Computed values

crystal & space group & system & functional & theoretical E_gap [eV] & experimental value \\
\hline
Sb2S3 & #62 & two-dimensional structure, 2 layers & PBE+D3(BJ) & 1.21 & bulk Sb2S3 (Pnma): band gap = 1.62 eV \\
SnGeS2Se2 & - & two-dimensional structure & GLLB-SC & 0.96 & - \\